Ba₂ZnO₂Te (P4/mbm, #127) by HSE -> computed least direct gap 2.10 eV, computed band gap with spin-orbit coupling 1.82 eV